When H_i in amorphous InGaZnO4 with a low mass density of 4.75 g/cm³ (averaged over O sites coordinated by 1 In, 1 Ga and 2 Zn) is calculated with r2SCAN (remark: a learned potential made the glass; not checked against measurements), the E − ⟨E⟩ over O sites at q = +1 is 0.21 eV.